crystal & space group & case & method & energy given off on taking up solid Cd [eV per Cd atom] & mass that the first step takes up as Cd [%] & energy given off on taking up solid Mg [eV per Mg atom] & mass that the first step takes up as Mg [%] & energy given off on taking up solid Pd [eV per Pd atom] & mass that the first step takes up as Pd [%] \\
\hline
cubic Sr₂AuHg & Fm3̄m, no. 225 & species: Cd Mg Pd Sr Zn & r2SCAN+rVV10 & 0.32 & 19.6 & 0.25 & 4.2 & 0.74 & 18.6 \\